DFT results

| formula | symmetry | functional | formation energy from the elements [eV per atom] | experiment |
|---|---|---|---|---|
| Pd5Pb | R-3m | r2SCAN | -0.19 | - |
| Ag2PbAl2Sn3S8 | P21 | r2SCAN+rVV10 | -0.69 | - |
| Pt₂B | P6₃/mmc | r2SCAN | -0.22 | - |
| Ni₂BeB₃ | Cmcm | r2SCAN | -0.09 | - |
| Fe₃Sn | R3̄m | r2SCAN | 0.07 | - |
| CuS₂O₇ | C2/c | r2SCAN+U+rVV10 | -1.30 | - |
| Li₃Ni₂SbO₆ | Fddd | r2SCAN+U | -1.84 | - |
| LiNiAu₆ | P4/mmm | r2SCAN | -0.15 | - |
| CsBa₄CuTa₂Nb₄O₂₀ | Pm | r2SCAN | -2.98 | - |
| NiIrSi₄ | P4/mmm | r2SCAN | -0.17 | - |
| CaDyRu₂Si₂ | P4/nmm | r2SCAN | -0.80 | - |
| hübnerite (MnWO₄) | - | r2SCAN | -2.30 | formation enthalpy -1306 kJ/mol (298 K) |
| AlAsO₄ | P1̄ | r2SCAN | -2.15 | AlAsO4 (P3121): formation enthalpy -1431.1 kJ/mol (298.15 K) |
| Ir₆Pt₂B₈IBr₂ | P1̄ | PBEsol | -0.16 | - |
| HfTaC | Pnma | r2SCAN | -0.68 | - |
| 1T-MoS₂ | - | r2SCAN+rVV10 | -0.70 | MoS2 (P63/mmc): formation enthalpy -64.96 kcal/mol |